TaInSe2 in P-6m2, hexagonal by SCAN+rVV10 -> heat of formation -0.7 eV/atom